Simulation summary

When C6H10FNO4 (P-1) is calculated with r2SCAN+rVV10, the mean Bader basin volume (C) is 6.7 Å³, the mean Bader basin volume (H) is 4.9 Å³, the mean Bader basin volume (O) is 17.1 Å³, the mean Bader basin volume (N) is 14.0 Å³ and the mean Bader basin volume (F) is 14.4 Å³.

When B6Ir11Mg6 (Pmmm) is calculated with DFT-r2SCAN, the states at the Fermi level is 0.17 per eV per atom.

When Ir2Ni6Si (C2/m) is calculated with DFT-r2SCAN, the formation energy is -0.14 eV/atom.

We ran r2SCAN+rVV10 on C16H11NO3 (P-1) and found that its calculated band gap is 2.43 eV.

When Ag2AlMg3 (Fd-3m) is calculated with DFT-r2SCAN, the mean Bader charge (Mg) is 1.41 e, the mean Bader charge (Ag) is -2.47 e and the mean Bader charge (Al) is 0.70 e.

We ran r2SCAN+rVV10 on C15H10CsNO5 (P21) and found that its bulk modulus is 18 GPa.

We ran r2SCAN+U on IrNiO4 (Cmmm) and found that its mean Bader basin volume (Ni) is 8.2 Å³, its mean Bader basin volume (Ir) is 10.9 Å³ and its mean Bader basin volume (O) is 10.8 Å³.

When Mo8Ta3 (C2/m) is calculated with DFT-r2SCAN, the unscreened plasma energy of free electrons is 6.63 eV, the least unscreened plasma energy over polarisations is 6.38 eV, the lowest plasmon is 10.98 eV, the plasmonic quality −ε1/ε2 at 633 nm is 0.08, the sunlight absorbed by an opaque piece is 35 % and the daylight through a 10 nm film is 16 %.